Calculated properties

DFT (PBEsol) gives a tungsten atom occupying a calcium lattice site in CaGa4O7 (space group No. 15) (site fraction 1/4) (remark: doubtful: the moment doesn't fit the electron count, so bands are partly filled on this k-mesh) a total spin magnetic moment of the cell of 2.936 Bohr magnetons and a highest spin moment of any atom of 1.461 Bohr magnetons.
DFT (LDA) predicts that neutral antisite carbon on the nitrogen sublattice in C3N (space group No. 65) (32-atom supercell) (remark: doubtful) has a total spin magnetic moment of the cell of 0.000 Bohr magnetons.
DFT (LDA) gives a neutral vacant cadmium site in CdGa2SiO6 (space group No. 164) (40-atom supercell) (remark: doubtful: the moment doesn't fit the electron count, so bands are partly filled on this k-mesh) a total spin magnetic moment of the cell of 0.626 Bohr magnetons and a highest spin moment of any atom of 0.066 Bohr magnetons.
r²SCAN+rVV10 predicts that a gallium atom occupying a silicon lattice site in Sr2SiO4 (space group No. 70) (site fraction 1/6) has a total spin magnetic moment of the cell of 1 Bohr magnetons and a highest spin moment of any atom of 0.138 Bohr magnetons.